[LAK ΔSCF on r2SCAN geometries] amorphous InGaZnO4 of low density (5.24 g/cm³), Ga atom (neighbours O at 1.83, 1.85 and 1.94 Å; H at 1.59 Å; nearest metal Ga at 3.02 Å; 1.59 Å from the defect) at an O vacancy holding one H (charge +1; as H on metal; the missing O was bonded to 2 Ga and 1 Zn; nearest metals Ga at 1.8 Å, Zn at 2.0 Å, Ga at 2.7 Å, Zn at 3.1 Å and Zn at 3.6 Å) (remark: not checked against measurements; a learned potential made the glass; without the cell's charged background, about 0.2 eV higher per unit of positive charge): core-level Ga 2p binding-energy shift (relative to its element's mean in the defect-free film) = 0.27 eV